According to r2SCAN+rVV10, an isolated Ru adatom on Au(111) under 3% biaxial tensile strain has an adatom–Au bond length (shortest) at the lowest-barrier diffusion transition state of 2.55 Å, a hTS of the easiest hop (zero at the clean surface's outermost atom) of 1.66 Å, a q_Bader(TS), lowest-barrier hop of 0.45 e and an abs(μ_spin) on the adatom (Hirshfeld, easiest-hop saddle) of 2.78 μ_B.